Calculated properties

LAK gives monoclinic CaHOAt in C2/m (remark: doubtful: it includes the strain energy of another functional's geometry) a formation energy of -2.00 eV/atom.

PBEsol gives a neutral vacant F site (site 1 of 3) in orthorhombic Mg₂AgF₅ in Cmcm (cell size N_atoms = 48) a net spin moment of the cell of 1 μB and a largest spin moment on one atom of 0.178 μB.

GAM gives the (110) surface of tetragonal HgGeSb₂ in I-42d (4.5 Å thick film) a surface energy of 0.22 J/m2.

HISS predicts that Ba5Ca in P4/mmm has a density of states within about 0.4 eV of the Fermi level of 1.205 states/eV per atom.

r2SCAN predicts that K substituting for Ba (5-fold site) in Ba5Al6 in P-6m2 (1 in 15) has a lattice constant a of 6.124 Å, a lattice constant c of 11.19 Å, a mean distance from the doped site to its 5 nearest neighbours of 3.830 Å and a change in volume per atom of 0.965 %.

PBEsol gives tetragonal RuPt in P4/nmm a volume of 14.2 Å³/atom.

LDA predicts that a P substitutional on Se (site 3 of 7) in trigonal Ga₅Al₃Se₇S in P3m1 (3.57% P doping) has a net spin moment of the cell of 0.999 μB and a largest spin moment on one atom of 0.406 μB.

TASK predicts that the (100) surface of monoclinic vanadium trioxide in C2/m (9.9 Å thick film) has a work function of 4.62 eV. Experimentally, V2O3 (R-3c) has a work function of 4.9 eV (average for clean surface).

r2SCAN gives Ta substituting for Y in Y2HfN3 in I4/mmm (1 in 10) a lattice constant a of 3.339 Å, a lattice constant c of 14.14 Å, a mean distance from the doped site to its 6 nearest neighbours of 2.272 Å and a change in volume per atom of -2.547 %.

HSE06 gives monoclinic Ru₃Ni₂Cu in C2 a density of states within about 0.4 eV of the Fermi level of 0.798 states/eV per atom.

PBEsol gives a neutral C vacancy (next to 2 Hf, 3 Nb and 1 W) in HfNb4WC4 in P-1 (30-atom cell, from the pure elements) a formation energy of 1.65 eV.

MACE-MPA-0 (machine-learned potential) gives the (11-20) surface of trigonal Li₂SrSe₂ in P-3m1 (6.4 Å thick film) a surface energy of 0.56 J/m2.